Calculations on CeCm5N6 (space group C2/m) with r2SCAN yield an intraband plasma frequency of 2.13 eV, a root-mean-square Fermi velocity of 3.45 ×10⁵ m/s, a figure of merit ρ0λ of 40.0 ×10⁻¹⁶ Ω m², a smallest intraband plasma frequency of 0.83 eV, a maximum plasma energy ħω_p of 2.55 eV and an electrical resistivity times electron mean free path (ρ·λ) for transport along the best axis of 27.8 ×10⁻¹⁶ Ω m².
With r2SCAN, we obtain for BaCa₂Zn₄ (space group Immm, #71) an intraband plasma frequency of 4.20 eV, a root-mean-square Fermi velocity of 5.09 ×10⁵ m/s, a figure of merit ρ0λ of 15.5 ×10⁻¹⁶ Ω m², a smallest intraband plasma frequency of 3.58 eV, a maximum plasma energy ħω_p of 4.75 eV and an electrical resistivity times electron mean free path (ρ·λ) for transport along the best axis of 12.4 ×10⁻¹⁶ Ω m².
Calculations on HfRhPt₂ (space group P4/mmm, #123) with r2SCAN yield an intraband plasma frequency of 4.60 eV, a root-mean-square Fermi velocity of 4.19 ×10⁵ m/s, a figure of merit ρ0λ of 11.1 ×10⁻¹⁶ Ω m², a smallest intraband plasma frequency of 4.53 eV, a maximum plasma energy ħω_p of 4.74 eV and an electrical resistivity times electron mean free path (ρ·λ) for transport along the best axis of 10.0 ×10⁻¹⁶ Ω m².
Calculations on NaAgRhCl6 (space group P-31c) with r2SCAN yield an intraband plasma frequency of 0.84 eV, a root-mean-square Fermi velocity of 1.20 ×10⁵ m/s, a figure of merit ρ0λ of 89.9 ×10⁻¹⁶ Ω m², a smallest intraband plasma frequency of 0.76 eV, a maximum plasma energy ħω_p of 0.98 eV and an electrical resistivity times electron mean free path (ρ·λ) for transport along the best axis of 67.3 ×10⁻¹⁶ Ω m².
Calculations on Ag2Zn4Ga (space group C2/m) with r2SCAN yield an intraband plasma frequency of 6.88 eV, a root-mean-square Fermi velocity of 11.6 ×10⁵ m/s, a figure of merit ρ0λ of 12.7 ×10⁻¹⁶ Ω m², a smallest intraband plasma frequency of 6.66 eV, a maximum plasma energy ħω_p of 7.18 eV and an electrical resistivity times electron mean free path (ρ·λ) for transport along the best axis of 12.1 ×10⁻¹⁶ Ω m².
With r2SCAN, we obtain for RhCuGa₆ (space group Cmmm, #65) an intraband plasma frequency of 6.16 eV, a root-mean-square Fermi velocity of 8.01 ×10⁵ m/s, a figure of merit ρ0λ of 11.0 ×10⁻¹⁶ Ω m², a smallest intraband plasma frequency of 4.87 eV, a maximum plasma energy ħω_p of 7.07 eV and an electrical resistivity times electron mean free path (ρ·λ) for transport along the best axis of 8.89 ×10⁻¹⁶ Ω m².
Calculations on PrMgSn (space group I4/mmm, #139) with r2SCAN yield an intraband plasma frequency of 2.81 eV, a root-mean-square Fermi velocity of 4.44 ×10⁵ m/s, a figure of merit ρ0λ of 29.5 ×10⁻¹⁶ Ω m², a smallest intraband plasma frequency of 2.06 eV, a maximum plasma energy ħω_p of 3.12 eV and an electrical resistivity times electron mean free path (ρ·λ) for transport along the best axis of 25.0 ×10⁻¹⁶ Ω m².
Calculations on Mn₃RhP₂ (space group Pmc2₁, #26) with r2SCAN yield an intraband plasma frequency of 1.99 eV, a root-mean-square Fermi velocity of 2.10 ×10⁵ m/s, a figure of merit ρ0λ of 28.4 ×10⁻¹⁶ Ω m², a smallest intraband plasma frequency of 1.62 eV, a maximum plasma energy ħω_p of 2.19 eV and an electrical resistivity times electron mean free path (ρ·λ) for transport along the best axis of 24.2 ×10⁻¹⁶ Ω m².
Calculations on BaNiHfS₃ (space group P2₁/m, #11) with r2SCAN yield an intraband plasma frequency of 1.09 eV, a root-mean-square Fermi velocity of 2.71 ×10⁵ m/s, a figure of merit ρ0λ of 126 ×10⁻¹⁶ Ω m², a smallest intraband plasma frequency of 0.67 eV, a maximum plasma energy ħω_p of 1.42 eV and an electrical resistivity times electron mean free path (ρ·λ) for transport along the best axis of 77.3 ×10⁻¹⁶ Ω m².
With r2SCAN+rVV10, we obtain for Ca₂Sn₂Bi₃ (space group C2/m, #12) an intraband plasma frequency of 2.43 eV, a root-mean-square Fermi velocity of 5.58 ×10⁵ m/s, a figure of merit ρ0λ of 48.0 ×10⁻¹⁶ Ω m², a smallest intraband plasma frequency of 1.15 eV, a maximum plasma energy ħω_p of 3.51 eV and an electrical resistivity times electron mean free path (ρ·λ) for transport along the best axis of 23.5 ×10⁻¹⁶ Ω m².
With r2SCAN, we obtain for HfRu₆Al₅ (space group Immm, #71) an intraband plasma frequency of 4.47 eV, a root-mean-square Fermi velocity of 3.66 ×10⁵ m/s, a figure of merit ρ0λ of 10.2 ×10⁻¹⁶ Ω m², a smallest intraband plasma frequency of 3.90 eV, a maximum plasma energy ħω_p of 4.85 eV and an electrical resistivity times electron mean free path (ρ·λ) for transport along the best axis of 9.25 ×10⁻¹⁶ Ω m².
Calculations on ScRuCuZn (space group Pmmm, #47) with r2SCAN yield an intraband plasma frequency of 3.53 eV, a root-mean-square Fermi velocity of 5.99 ×10⁵ m/s, a figure of merit ρ0λ of 24.9 ×10⁻¹⁶ Ω m², a smallest intraband plasma frequency of 3.07 eV, a maximum plasma energy ħω_p of 4.00 eV and an electrical resistivity times electron mean free path (ρ·λ) for transport along the best axis of 19.3 ×10⁻¹⁶ Ω m².
Calculations on CaFe3Si2 (space group P63/mmc) with r2SCAN yield an intraband plasma frequency of 4.46 eV, a root-mean-square Fermi velocity of 5.13 ×10⁵ m/s, a figure of merit ρ0λ of 14.2 ×10⁻¹⁶ Ω m², a smallest intraband plasma frequency of 1.57 eV, a maximum plasma energy ħω_p of 5.35 eV and an electrical resistivity times electron mean free path (ρ·λ) for transport along the best axis of 9.99 ×10⁻¹⁶ Ω m².
With r2SCAN, we obtain for TiAgAu4 (space group Pmmm) an intraband plasma frequency of 4.83 eV, a root-mean-square Fermi velocity of 5.57 ×10⁵ m/s, a figure of merit ρ0λ of 12.6 ×10⁻¹⁶ Ω m², a smallest intraband plasma frequency of 4.42 eV, a maximum plasma energy ħω_p of 5.54 eV and an electrical resistivity times electron mean free path (ρ·λ) for transport along the best axis of 9.57 ×10⁻¹⁶ Ω m².
With r2SCAN, we obtain for Ir3Zn8 (space group C2/m) an intraband plasma frequency of 4.44 eV, a root-mean-square Fermi velocity of 6.62 ×10⁵ m/s, a figure of merit ρ0λ of 17.6 ×10⁻¹⁶ Ω m², a smallest intraband plasma frequency of 3.92 eV, a maximum plasma energy ħω_p of 5.22 eV and an electrical resistivity times electron mean free path (ρ·λ) for transport along the best axis of 13.6 ×10⁻¹⁶ Ω m².
Calculations on Mg₂NbRh₃ (space group P-3m1, #164) with r2SCAN yield an intraband plasma frequency of 2.48 eV, a root-mean-square Fermi velocity of 4.46 ×10⁵ m/s, a figure of merit ρ0λ of 38.0 ×10⁻¹⁶ Ω m², a smallest intraband plasma frequency of 2.40 eV, a maximum plasma energy ħω_p of 2.63 eV and an electrical resistivity times electron mean free path (ρ·λ) for transport along the best axis of 33.4 ×10⁻¹⁶ Ω m².
Calculations on Sc₂TiZnC (space group P4/mmm, #123) with r2SCAN yield an intraband plasma frequency of 1.35 eV, a root-mean-square Fermi velocity of 1.76 ×10⁵ m/s, a figure of merit ρ0λ of 52.1 ×10⁻¹⁶ Ω m², a smallest intraband plasma frequency of 1.10 eV, a maximum plasma energy ħω_p of 1.74 eV and an electrical resistivity times electron mean free path (ρ·λ) for transport along the best axis of 31.6 ×10⁻¹⁶ Ω m².
Calculations on LaScCu2 (space group P4/mmm) with r2SCAN yield an intraband plasma frequency of 4.91 eV, a root-mean-square Fermi velocity of 4.97 ×10⁵ m/s, a figure of merit ρ0λ of 10.6 ×10⁻¹⁶ Ω m², a smallest intraband plasma frequency of 4.28 eV, a maximum plasma energy ħω_p of 5.20 eV and an electrical resistivity times electron mean free path (ρ·λ) for transport along the best axis of 9.59 ×10⁻¹⁶ Ω m².
With r2SCAN, we obtain for NiVSe₂ (space group P2₁/m, #11) an intraband plasma frequency of 1.69 eV, a root-mean-square Fermi velocity of 1.77 ×10⁵ m/s, a figure of merit ρ0λ of 35.4 ×10⁻¹⁶ Ω m², a smallest intraband plasma frequency of 1.06 eV, a maximum plasma energy ħω_p of 2.17 eV and an electrical resistivity times electron mean free path (ρ·λ) for transport along the best axis of 21.4 ×10⁻¹⁶ Ω m².
Calculations on CaLaPd₂Al₄ (space group Amm2, #38) with r2SCAN yield an intraband plasma frequency of 3.66 eV, a root-mean-square Fermi velocity of 4.39 ×10⁵ m/s, a figure of merit ρ0λ of 17.8 ×10⁻¹⁶ Ω m², a smallest intraband plasma frequency of 3.28 eV, a maximum plasma energy ħω_p of 4.23 eV and an electrical resistivity times electron mean free path (ρ·λ) for transport along the best axis of 14.0 ×10⁻¹⁶ Ω m².
With r2SCAN, we obtain for Co₅Ru (space group Cm, #8) an intraband plasma frequency of 4.39 eV, a root-mean-square Fermi velocity of 3.64 ×10⁵ m/s, a figure of merit ρ0λ of 11.4 ×10⁻¹⁶ Ω m², a smallest intraband plasma frequency of 2.87 eV, a maximum plasma energy ħω_p of 5.48 eV and an electrical resistivity times electron mean free path (ρ·λ) for transport along the best axis of 7.73 ×10⁻¹⁶ Ω m².
With r2SCAN, we obtain for FePS (space group Pmn21) an intraband plasma frequency of 1.52 eV, a root-mean-square Fermi velocity of 2.81 ×10⁵ m/s, a figure of merit ρ0λ of 63.2 ×10⁻¹⁶ Ω m², a smallest intraband plasma frequency of 0.93 eV, a maximum plasma energy ħω_p of 1.79 eV and an electrical resistivity times electron mean free path (ρ·λ) for transport along the best axis of 47.3 ×10⁻¹⁶ Ω m².
With r2SCAN, we obtain for Ta₅Al₂Sn (space group Fmmm, #69) an intraband plasma frequency of 2.88 eV, a root-mean-square Fermi velocity of 2.92 ×10⁵ m/s, a figure of merit ρ0λ of 18.6 ×10⁻¹⁶ Ω m², a smallest intraband plasma frequency of 2.47 eV, a maximum plasma energy ħω_p of 3.48 eV and an electrical resistivity times electron mean free path (ρ·λ) for transport along the best axis of 14.6 ×10⁻¹⁶ Ω m².
With r2SCAN, we obtain for Y3PtAl3Si2 (space group P-62m) an intraband plasma frequency of 3.19 eV, a root-mean-square Fermi velocity of 4.24 ×10⁵ m/s, a figure of merit ρ0λ of 22.8 ×10⁻¹⁶ Ω m², a smallest intraband plasma frequency of 2.89 eV, a maximum plasma energy ħω_p of 3.33 eV and an electrical resistivity times electron mean free path (ρ·λ) for transport along the best axis of 21.6 ×10⁻¹⁶ Ω m².